Q: What does r2SCAN+rVV10 give for PbNdInCl6 [P-31c]?
A: The density of states effective mass for electrons is 7.0 mₑ, the effective density of states in the conduction band at 300 K is 4.7e+20 cm⁻³, the gap to the next-higher conduction band is 0.00 eV, the hole effective mass is 2.1 mₑ, the density-of-states mass m_d* for holes is 2.7 mₑ and the effective density of states for holes at T = 300 K is 1.1e+20 cm⁻³.

Q: What does r2SCAN+rVV10 give for Ca2Bi4Sb [I4/mmm]?
A: The per-atom electron population of the occupied Bi(6s) states is 1.9, the bismuth 6s band centre (filled states only, Fermi level at zero) is -10.87 eV, the per-atom electron population of the occupied Bi(6p) states is 3.6, the bismuth 6p band centre (filled states only, Fermi level at zero) is -2.52 eV, the per-atom electron population of the occupied Sb(5s) states is 1.9 and the antimony 5s band centre (filled states only, Fermi level at zero) is -9.10 eV.